clean (1̄11) face of ZrO₂ in the monoclinic phase, F atom (bonded to Zr of the surface) of reacted ClF3 (split into ClF (on O and Zr) and 2 × F (on Zr)), coverage = 0.75/nm2
functional: r2SCAN on r2SCAN+rVV10 geometries
remark: other products may be lower
Bader charge of F (ground state): -0.72 e
Bader charge of F (with the core hole, counting its charge): 0.02 e
adsorbate's gain of Bader electrons with the core hole (which overstates the charge transfer): 0.30

the reaction CoCl2* → CoCl* + Cl* on Al/Co-terminated CoAl(110)
functional: harmonic transition-state theory on rev-vdW-DF2
remark: this method missed its lab check on barriers; it probably has a faster way to split; no saddle was found on the path
log10 of the forward rate constant in s⁻¹ (200 °C): 13.0
log10 of the forward rate constant in s⁻¹ (300 °C): 13.1
log10 of the forward rate constant in s⁻¹ (400 °C): 13.1
log10 of the reaction probability per collision from the gas (300 °C): 0.0